- Cu2WS4 (copper tungsten sulfide) in P-42c: DD-r2SCANH with spin-orbit coupling excess of the least direct gap over the band gap by DD-r2SCANH 0.23 eV
- KBiP2S6 in P2_1: DD-r2SCANH with spin-orbit coupling excess of the least direct gap over the band gap by DD-r2SCANH 0.20 eV
- NaTlGa2Te3 in C2/m: DD-r2SCANH with spin-orbit coupling excess of the least direct gap over the band gap by DD-r2SCANH 0.09 eV
- alpha-sodium metavanadate: DD-r2SCANH excess of the least direct gap over the band gap by DD-r2SCANH 0.03 eV
- LiBa3Ta2O5(BO3)2F in Amm2: DD-r2SCANH with spin-orbit coupling excess of the least direct gap over the band gap by DD-r2SCANH 0.06 eV
- BN (boron nitride) in P6_3mc: DD-r2SCANH excess of the least direct gap over the band gap by DD-r2SCANH 0.00 eV
- Zn3InPTe3 in R3m: DD-r2SCANH with spin-orbit coupling excess of the least direct gap over the band gap by DD-r2SCANH 0.00 eV
- cesium mercury tin selenide (Cs2HgSnSe4) in I-42m: DD-r2SCANH with spin-orbit coupling excess of the least direct gap over the band gap by DD-r2SCANH 0.02 eV
- potassium vanadium tungsten oxide (KVWO6) in Pna2_1: DD-r2SCANH with spin-orbit coupling excess of the least direct gap over the band gap by DD-r2SCANH 0.00 eV
- CaV2O6 (calcium metavanadate) in P-3: DD-r2SCANH excess of the least direct gap over the band gap by DD-r2SCANH 0.09 eV
- Ba(IO3)2·H2O in P-1: DD-r2SCANH with spin-orbit coupling excess of the least direct gap over the band gap by DD-r2SCANH 0.07 eV
- Al2Si7C7N2 in P3m1: DD-r2SCANH excess of the least direct gap over the band gap by DD-r2SCANH 1.37 eV
- Sc4TiO8 in Cm: DD-r2SCANH excess of the least direct gap over the band gap by DD-r2SCANH 0.00 eV
- ordered In0.5Ga0.5P in Pmc2_1: DD-r2SCANH with spin-orbit coupling excess of the least direct gap over the band gap by DD-r2SCANH 0.00 eV
- ordered AgAlSe1.5S0.5 in C2: DD-r2SCANH with spin-orbit coupling excess of the least direct gap over the band gap by DD-r2SCANH 0.00 eV
- CaBe3TeO7 in P6_3mc: DD-r2SCANH with spin-orbit coupling excess of the least direct gap over the band gap by DD-r2SCANH 0.30 eV
- NaZnP in P4/nmm: DD-r2SCANH with spin-orbit coupling excess of the least direct gap over the band gap by DD-r2SCANH 0.00 eV
- titanium tin oxide (TiSn2O6) in P4_2/mnm: DD-r2SCANH with spin-orbit coupling excess of the least direct gap over the band gap by DD-r2SCANH 0.00 eV
- ordered Cd0.5Zn0.5SiAsP in P1: DD-r2SCANH with spin-orbit coupling excess of the least direct gap over the band gap by DD-r2SCANH 0.00 eV
- sodium thallium selenide (NaTlSe) in F-43m: DD-r2SCANH with spin-orbit coupling excess of the least direct gap over the band gap by DD-r2SCANH 0.65 eV
- CuAlS2 in P-4m2: DD-r2SCANH with spin-orbit coupling excess of the least direct gap over the band gap by DD-r2SCANH 0.00 eV
- Sr4Sb2Se in I-42d: DD-r2SCANH with spin-orbit coupling excess of the least direct gap over the band gap by DD-r2SCANH 0.00 eV
- SrAs2O6 in P-31m: DD-r2SCANH with spin-orbit coupling excess of the least direct gap over the band gap by DD-r2SCANH 0.26 eV
- Li2O in P42/mnm: DD-r2SCANH excess of the least direct gap over the band gap by DD-r2SCANH 0.00 eV